First-principles data

- NaAl(PO4)F [C2/c]: r2SCAN NN P–O separation 1.54 Å, NN Al–F separation 1.81 Å, NN Na–F separation 2.16 Å
- SrAu2F8 [I422], electrons in the conduction band: HSE06 with spin–orbit coupling peak relaxation-time-normalized power factor at room temperature 13 ×10¹⁰ W/(m K² s), peak relaxation-time-normalized power factor at 600 K 16 ×10¹⁰ W/(m K² s), peak relaxation-time-normalized power factor at 900 K 15 ×10¹⁰ W/(m K² s)
- BaScS2F [P4/mmm]: r2SCAN mean Ba on-site force constant 59 N/m, mean Sc on-site force constant 169 N/m, mean S on-site force constant 99 N/m, mean F on-site force constant 84 N/m
- Sb4Te3 [R-3m]: r2SCAN+rVV10 dω/dP of the highest-frequency phonon -0.9 cm-1/GPa, γ_i of the highest-frequency mode -0.16, min. Grüneisen γ (modes ≥ 50 cm-1) -0.3, incompressibility 32 GPa
- BaAgAuS2 [Cmme]: r2SCAN Ag rms displacement from equilibrium along a, ⟨u_a²⟩^(1/2), at 298 K 0.150 Å, RMS atomic displacement (Ag, b axis, 298 K) 0.152 Å, √⟨u_c²⟩ of Ag at 298 K 0.164 Å, Ba rms displacement from equilibrium along a, ⟨u_a²⟩^(1/2), at 298 K 0.131 Å, RMS atomic displacement (Ba, b axis, 298 K) 0.154 Å, √⟨u_c²⟩ of Ba at 298 K 0.107 Å
- BiZn2ScO6 [R3]: r2SCAN frequency of the highest polar LO mode 653 cm^-1
- ScGeF7 [P21/m]: r2SCAN (remark: has imaginary modes) min. phonon freq. (imag. as negative) -58 cm^-1, high-frequency edge of the phonon DOS 740 cm^-1, maximum ω_LO(Γ) 740 cm^-1
- ErNiGa2 [Cmcm]: r2SCAN (remark: without LO-TO splitting) highest optical phonon frequency at Γ 233 cm^-1
- MgZn3(CO3)4 [R-3], at 600 K: r2SCAN wavenumber below which vibrational modes carry 50% of the heat current 91 cm^-1, wavenumber below which vibrational modes carry 90% of the heat current 282 cm^-1
- Ca3(BO3)As [P63/mmc]: r2SCAN ν of the strongest IR band 1298 cm^-1, I_IR of the strongest band 2949 km/mol, total intensity of the IR-active modes 5975 km/mol, frequency of the highest polar LO mode 1342 cm^-1
- Cs2NaErF6 [Fm-3m]: r2SCAN average frequency weighted by the Cs partial VDOS 69 cm^-1, average frequency weighted by the Na partial VDOS 188 cm^-1, average frequency weighted by the Er partial VDOS 138 cm^-1, average frequency weighted by the F partial VDOS 232 cm^-1
- Y4MnOSe6 [P63mc]: r2SCAN and PBEsol+U elastic constant C11 113 GPa, elastic constant C12 55.7 GPa, elastic constant C13 49.8 GPa, elastic constant C33 149 GPa, elastic constant C44 31.5 GPa
- C5H9DyN2O8 [C2221]: r2SCAN+rVV10 and r2SCAN ν of the strongest IR band 1625 cm^-1, I_IR of the strongest band 1611 km/mol, total intensity of the IR-active modes 14497 km/mol, frequency of the highest polar LO mode 3481 cm^-1
- ZnGaCrO4 [Imma]: r2SCAN+U phonon free energy F_ph(50 K) 72 meV/atom, phonon free energy F_ph(100 K) 71 meV/atom, phonon free energy F_ph(200 K) 64 meV/atom, phonon free energy F_ph(298 K) 51 meV/atom, phonon free energy F_ph(600 K) -25 meV/atom, phonon free energy F_ph(1000 K) -180 meV/atom
- AgAlSi3O8 [P-1]: r2SCAN mean ε_∞ 2.60, average total dielectric constant (electronic + ionic) 6.1, average polar optical phonon energy ħω_po 51 meV, mean phonon energy 63 meV
- BaSr2F6 [I4/mmm]: r2SCAN ν of the strongest IR band 205 cm^-1, I_IR of the strongest band 1197 km/mol, total intensity of the IR-active modes 1927 km/mol, frequency of the highest polar LO mode 373 cm^-1
- BaTe3 [P-421m], at 300 K: r2SCAN+rVV10 Λ_median of heat-carrying phonons 8.1 nm, median heat-carrier speed 1.4 km s⁻¹, median relaxation time of heat-carrying phonons 5.8 ps
- Cd2Sn2Sb3P [C2]: HSE06 with spin–orbit coupling intrinsic Seebeck coefficient along the direction of highest electrical conductivity at room temperature -271 uV/K, intrinsic Seebeck coefficient along the direction of highest electrical conductivity at 600 K -149 uV/K, intrinsic Seebeck coefficient along the direction of highest electrical conductivity at 900 K -105 uV/K, thermopower S at room temperature (undoped, direction of second-highest electrical conductivity) -371 uV/K, thermopower S at 600 K (undoped, direction of second-highest electrical conductivity) -181 uV/K, thermopower S at 900 K (undoped, direction of second-highest electrical conductivity) -132 uV/K
- SrLaAl3O7 [Cmm2]: r2SCAN high-frequency edge of the phonon DOS 960 cm^-1, maximum ω_LO(Γ) 960 cm^-1, phonon band centre 410 cm^-1, first-moment Debye temperature 786 K, maximum phonon gap width Δω_max 61 cm^-1, zero-point vibrational energy (ZPVE) 76.2 meV/atom
- Mg5Se4S [Immm]: r2SCAN S rms displacement from equilibrium along a, ⟨u_a²⟩^(1/2), at 298 K 0.087 Å, RMS atomic displacement (S, b axis, 298 K) 0.093 Å, √⟨u_c²⟩ of S at 298 K 0.086 Å
- Mg2RuO4 [P4122]: r2SCAN average frequency weighted by the Mg partial VDOS 341 cm^-1, average frequency weighted by the Ru partial VDOS 253 cm^-1, average frequency weighted by the O partial VDOS 460 cm^-1
- BaRh2P2 [I4/mmm]: r2SCAN √⟨u_c²⟩ of Ba at 298 K 0.100 Å, r.m.s. amplitude of thermal vibration of Ba transverse to the c-axis at T = 298 K 0.104 Å, √⟨u_c²⟩ of Rh at 298 K 0.093 Å, r.m.s. amplitude of thermal vibration of Rh transverse to the c-axis at T = 298 K 0.063 Å, √⟨u_c²⟩ of P at 298 K 0.088 Å, r.m.s. amplitude of thermal vibration of P transverse to the c-axis at T = 298 K 0.077 Å
- LaGaSe2 [Cm]: r2SCAN+rVV10 and r2SCAN elastic constant C11 99.4 GPa, elastic constant C12 41.7 GPa, elastic constant C13 37.6 GPa, elastic constant C22 97.8 GPa, elastic constant C23 37.3 GPa, elastic constant C33 137 GPa
- CsCa(CO3)F [P-62m], electrons in the conduction band: HSE06 with spin–orbit coupling Seebeck coefficient at room temperature and a carrier concentration of 1e+18 cm⁻³ -417 uV/K, Seebeck coefficient at room temperature and a carrier concentration of 1e+19 cm⁻³ -225 uV/K, Seebeck coefficient at room temperature and a carrier concentration of 1e+20 cm⁻³ -75 uV/K
- Tl3NbS4 [I-43m]: r2SCAN and r2SCAN+rVV10 maximum Pockels coefficient r_max 0.96 pm/V, largest EO figure of merit n³r 16.7 pm/V, largest electro-optic n³r normalised to the permittivity along the field 0.94 pm/V, refractive index 2.59
- Ba4SrS5 [Immm], at 600 K: r2SCAN+rVV10 wavenumber below which vibrational modes carry 50% of the heat current 35 cm^-1, wavenumber below which vibrational modes carry 90% of the heat current 92 cm^-1
- MgInAlF6 [P312]: r2SCAN peak center of the strongest Raman line 534 cm^-1, area % of the strongest Raman peak 46, Raman efficiency of the strongest peak 16 ×10⁻⁹ per cm per sr, Raman scattering efficiency integrated over the whole spectrum 34 ×10⁻⁹ per cm per sr, mean ε_∞ 2.33
- Cs4CaMg3F12 [R-3m]: r2SCAN heat of formation -3.58 eV atom⁻¹
- AlMo4S8 [R3m]: r2SCAN net spin moment 0.08 μB/atom
- Ba4Zn3F14 [P-62m]: r2SCAN largest longitudinal piezoelectric stress constant 0.32 C m⁻², maximum longitudinal piezoelectric coefficient d_33* 5.7 pC/N, highest shear-mode piezoelectric charge coefficient 11.4 pC/N, unsigned hydrostatic piezo coefficient d_h 0.0 pC/N, maximum longitudinal piezoelectric voltage coefficient 53.1 mV m/N, largest electromechanical coupling k_t² 0.9 %
- CsErS2 [R-3m], at 300 K: r2SCAN+rVV10 size of cubic forces relative to harmonic forces in per cent for classical thermal motion 20, percent 4-phonon contribution to τ⁻¹ of heat-carrying phonons 13, percent of lattice heat conduction due to interband phonon tunneling 1
- SiAsSe [Pnna]: r2SCAN+rVV10 and r2SCAN ν of the strongest IR band 363 cm^-1, I_IR of the strongest band 186 km/mol, total intensity of the IR-active modes 565 km/mol, frequency of the highest polar LO mode 495 cm^-1